First-principles data

[GGA-PBEsol] Pt2Si3 in P6_3/mmc, +1.6% biaxial strain parallel to (0001): mean density of states in a window of roughly ±0.2 eV centred on E_F = 0.315 states/eV per atom
[PBE0@PBE] rubidium hexafluoroplatinate(IV) in P-3m1, under +1.5% shear between [11-20] and [1-100]: calculated bandgap = 5.50 eV
[LAK] AlWMoNi in F-43m: mean density of states in a window of roughly ±0.2 eV centred on E_F = 0.774 states/eV per atom, mean Fermi speed = 3.154 10⁵ m/s
[DFT-LDA] Ga2AlP3 in Imm2, under +4.5% shear between [001] and [100]: total energy per atom referenced to zero strain = 8.374 meV/atom, shear stress = 2.981 GPa